Simulation summary

Compound  Symmetry  Case  Functional  Remark  Result
a-SiO2 with 4.1 F atoms/nm²  -  etch step (*O)SiF3 + H2O(g) → *OH + SiF3(OH)(g) (H2O breaking the last Si-O back bond; once the site has reacted with 2 HF), at the Si that starts bonded to F at 1.56, F at 1.57, F at 1.57 and O at 1.60 Å, whose 1.60 Å bond breaks, 1.45 nm² cell  HSE06-D3(BJ)//r2SCAN+rVV10 with a ωB97M-V cluster correction  not checked against measurements; one patch of a glass that a learned potential made; one site of one small amorphous model; the surface is metastable, as it has a lower form  ΔE_ads prior to reaction (< 0 when bound) -0.55 eV; energy of the separated products relative to the separated reactants 0.34 eV; reaction energy before product desorption (relative to isolated reactants) -0.27 eV; energy required to desorb the volatile reaction product 0.61 eV
bare GaN(10-10)  -  etch step (*N)2(*NH)GaF → the surface without it + GaF(g) (GaF leaving; once the site has reacted with 1 HF), 0.99 nm² cell  r2SCAN+rVV10  not checked against measurements; it's only for a move to another site  reaction energy to the adsorbed products, before desorption 3.59 eV
the reaction CO2* → CO* + O* on Mo(321) precovered with 9.0 CO per nm²  -  1.11 nm² cell  optB88-vdW//rev-vdW-DF2  the same calculation in rev-vdW-DF2 missed its lab check on clean surfaces' barriers; the surface itself rearranges; the layer rearranges into a lower form than its reference; the layer rearranges into a higher form than its reference, and a lower one may exist; the layer has a lower arrangement that the search missed; the barrier may be far too high, as the path may not begin at the reactant's lowest pose; the search may have missed a lower arrangement of the layer  E_TS − E(separately adsorbed products) 1.23 eV
bare monoclinic HfO2(-111)  -  C atom (bonded to 2 F and C, and to O of the surface) of intact adsorbed hexafluorobutadiene, coverage 0.76 per nm²  HSE06 ΔSCF on r2SCAN+rVV10 geometries  its lab check passed, but had no case like this; at best metastable, as a reacted form is lower  E_B(C 1s) (adsorbate-free surface E_vac = 0, calibrated to one experimental line) 296.72 eV
a single Pd adatom at an A step (with a square microfacet) of Cu(111)  -  -  RPBE  the same calculation in r2SCAN+rVV10 missed its lab check on metal adatoms  ΔE_ads at the bottom of the step, from the free atom (negative for exothermic adsorption) -3.227 eV
Si2H6* → SiH3SiH2* + H* on the Si-terminated tetragonal WSi2(112) surface with 4.0 N(CH3)2/nm² preadsorbed  -  1.24 nm² cell  r2SCAN+rVV10//rev-vdW-DF2  not checked against measurements  reaction energy for separately adsorbed reactants and products -0.80 eV
hydroxylated α-Al2O3(0001), with 15.3 bridging OH per nm²  -  surface O atom (bonded to H and 2 Al, and to Al of the adsorbate; donating 2 H bonds to O; 0.2 Å above the adsorbate-free surface's top heavy atom) beside intact adsorbed Al(NMe2)3, coverage 0.73 per nm²  HSE06 ΔSCF on r2SCAN+rVV10 geometries  its lab check passed, but had no case like this  E_B(O 1s) (adsorbate-free surface E_vac = 0, calibrated to one experimental line) 536.22 eV; O 1s chemical shift referenced to the substrate's own O 1s line 2.07 eV
amorphous Ga-Zn-O with Ga:Zn = 2:1  -  Ga atom (neighbours O at 1.83, 1.85, 1.87 and 1.88 Å; nearest metal Ga at 2.87 Å; 3.97 Å from the defect) at interstitial H (charge +1; as a hydroxyl; nearest metals Ga at 2.3 Å, Ga at 2.4 Å, Ga at 2.6 Å, Zn at 2.6 Å and Zn at 3.0 Å)  r2SCAN ΔSCF  not checked against measurements; a learned potential made the glass; without the cell's charged background, about 0.2 eV higher per unit of positive charge  Ga 2p BE shift vs. mean Ga BE of the defect-free film 0.07 eV
substrate-free ZrO2 film 6 cation layers thick, cut parallel to the (001) plane of the tetragonal P42/nmc crystal  -  indexed on a 3.6 × 3.6 × 5.2 Å cell, with 2 × (O replaced by 2 F) on each face per 26 Å² cell  PBEsol on r2SCAN+rVV10 geometries  not checked against measurements; the bare film is only metastable; it may have no barrier to the lower form; only metastable  surface reaction energy for HF on the bare film, per O swapped for 2 F with H2O eliminated (negative if downhill) -1.736 eV
reaction ZrCl4(g) + 2 SiCl4(g) + 6 H2(g) → ZrSi2(s) + 12 HCl(g)  -  -  rev-vdW-DF2  this method missed its lab check, putting depositions too far uphill  electronic energy change of the reaction, ΔE 9.38 eV; ΔG at 200 °C with each gas at 1 bar 7.16 eV; ΔG at 300 °C with each gas at 1 bar 6.69 eV; ΔG at 400 °C with each gas at 1 bar 6.23 eV
oxygen interstitial (O_i) in amorphous In2O3  -  at a site where it rests at charge 0 as a peroxide ion, with O bonded to In at 2.21 Å, In at 2.42 Å, and O bonded to In at 2.25 Å, In at 2.32 Å, In at 2.56 Å, Fermi level at the conduction band minimum, against ½O2  HSE06  a learned potential made the glass; not checked against measurements, and a related check on crystals missed; one site in one model  E_f (q = 0) 0.90 eV; E_f (q = -2) -0.77 eV
amorphous-phase Ta72N18O10  -  melt-quenched  LDA on PBEsol geometries  a learned potential made the glass  DOS at the Fermi level 0.56 states/(eV atom)
ScF3(100) at its fivefold site  -  ligand transfer F* + TiCl4 → Cl* + TiFCl3, which hands Cl to a top Sc atom (originally bonded to 5 F; already with 2 Cl in place of as many F), 1.62 nm² cell  RPBE//r2SCAN+rVV10  r2SCAN+rVV10 missed its lab check on barriers; a higher saddle may lie on the way; a lower path may exist; other bonds change too; the saddle covers only part of the step  energy barrier from the adsorbed state 0.23 eV; transition state energy with respect to the separated reactants 0.30 eV; reverse reaction barrier with the products still adsorbed 0.04 eV; overall barrier including desorption (largest rise from any state to a later one) 0.30 eV
m-Hf0.5Zr0.5O2 (111) slab in vacuum (P21/c, 6 cation layers)  -  Hf and Zr in alternate planes, bare, doped with 2 La for Hf and 1 O vacancy per 49 Å² cell, dopants in the outermost cation layer  r2SCAN+rVV10  this method missed its lab check  energy of segregation from the slab's innermost layers (negative when energetically favourable) -1.625 eV per La
N on O's site near the interface of amorphous Al2O3 on amorphous InGaZn4O7  -  2.3 Å into the amorphous Al2O3 from interface 1, at a site bonded to 4 Al  HSE06  one site in one model; a metastable level; includes a wider rearrangement of the stack; not converged with the cell's size; this method missed its lab check  +4/+3 trap level above the valence band edge of amorphous InGaZn4O7 1.87 eV; thermodynamic transition level (+4/+3), energy below the conduction band minimum of amorphous InGaZn4O7 0.61 eV; +4/+3 trap level above the valence band edge of amorphous Al2O3 1.85 eV; thermodynamic transition level (+4/+3), energy below the conduction band minimum of amorphous Al2O3 3.59 eV
NbAs  I41md  free-standing 2.95 nm thick (001) film, 20 atomic layers, unlike faces with the top one Nb-terminated, with 8.3 N atoms/nm² adsorbed in an ordered layer on the top face, 300 K, current along the less conductive in-plane <100> axis  RPBE on rescaled r2SCAN geometries  not checked against measurements  ballistic-limit G/W (chemical potential shift Δμ = -0.2 eV) 12.4 G₀/nm; ballistic-limit G/W (chemical potential shift Δμ = -0.1 eV) 10.8 G₀/nm; ballistic-limit G/W (chemical potential shift Δμ = +0.1 eV) 5.47 G₀/nm; ballistic-limit G/W (chemical potential shift Δμ = +0.2 eV) 4.93 G₀/nm